F at the Σ3 (112)[1-10] symmetric tilt grain boundary (coherent twin) in bcc Mo, interstitial, 2.74 solute atoms per nm² by r²SCAN => minimum F–Mo separation 2.08 angstrom, Bader charge on the fluorine solute -0.84 e, extra boundary-normal displacement of the grains compared with the clean boundary (positive = expansion) 0.18 angstrom